Crystal; Space group; System; Functional; Remark; Result
Ca2MnI6; R-3; -; BEEF-vdW; doubtful; hole effective mass (harmonic mean over directions) 3.061 mₑ
tetragonal Cs2InCl5; I4mm, No. 107; -; SG4; doubtful; hole effective mass (harmonic mean over directions) 3.013 mₑ
MgSn3O4; I4mm; sheet, 1 layer; DFT-LDA; doubtful: differences from other cells or methods may come from unequal k-meshes, smearings or other settings; hole effective mass (harmonic mean over directions) 2.531 mₑ
monoclinic PbCdOCl2; P2_1/c, No. 14; -; GGA-PBEsol; doubtful; hole effective mass (harmonic mean over directions) 6.675 mₑ
Ba2PdPH; P21/m; -; r²SCAN; -; hole effective mass (harmonic mean over directions) 0.374 mₑ
hexagonal LaCmCl6; P-6, No. 174; -; HSE; -; "hole effective mass (harmonic mean over directions) 2.072 mₑ; maximum site-projected spin moment 6.779 Bohr magnetons; CmCl₃–LaCl3 mixing energy E_mix (parent space group P63/m) 2.881 meV/atom"
orthorhombic HfSe2 (hafnium(IV) selenide); Pca2_1, No. 29; -; rev-vdW-DF2; -; hole effective mass (harmonic mean over directions) 0.262 mₑ
monoclinic ordered HfS0.5Se1.5; P2_1/m, No. 11; two-dimensional crystal, thickness of 2 layers; GLLB-SC; -; hole effective mass (harmonic mean over directions) 0.232 mₑ